[rev-vdW-DF2] ZnBi₂Te (R3m, #160), with the lattice vectors of ZnSb₂Te: mean NN distance = 2.740 angstrom, average distance from the Bi site to its first coordination shell = 2.952 angstrom